DFT results

* AlZnNi$_{4}$Hf$_{2}$ [P-3m1]: PBEsol bulk modulus 169 GPa
* silicon disulfide [P2$_{1}$/c]: PET-MAD-S 1.6+D3(BJ) (machine-learned potential) bulk modulus 19 GPa
* ordered Sn$_{0.25}$Ge$_{1.75}$Te [Cm]: r2SCAN+rVV10 bulk modulus 36 GPa
* Cs₄O₆SSe [P3m1]: SevenNet-l3i5 (machine-learned potential) bulk modulus 18 GPa
* Al$_{6}$InN$_{7}$ [Imm2]: PBEsol bulk modulus 189 GPa
* HgBe$_{3}$Te$_{2}$S$_{2}$ [Cmm2]: MACE-MPA-0 (machine-learned potential) bulk modulus 58 GPa
* AgSr$_{4}$ [Fdd2]: PET-OMat-S (machine-learned potential) bulk modulus 14 GPa
* In$_{5}$Sr [Cmmm]: MACE-MPA-0 (machine-learned potential) bulk modulus 29 GPa
* Be2Ge2PAs3 [C2]: PBEsol bulk modulus 79 GPa
* Al$_{3}$Mn$_{4}$Ta [P4/mmm]: PBEsol bulk modulus 180 GPa
* CuGeNO [Pmc2$_{1}$]: SevenNet-l3i5 (machine-learned potential) bulk modulus 52 GPa
* MoW$_{2}$Ge$_{2}$Si$_{4}$ [I4mm]: SevenNet-l3i5 (machine-learned potential) bulk modulus 214 GPa
* Ti6TeSe [Pm-3]: optB88-vdW bulk modulus 113 GPa
* BeMg$_{3}$Po$_{4}$ [P-43m]: r2SCAN bulk modulus 36 GPa
* Rh2NiInB [P4/mmm]: HSE06 bulk modulus 208 GPa
* MnFe6Ge6 [P6/mmm]: r2SCAN (remark: doubtful) bulk modulus 126 GPa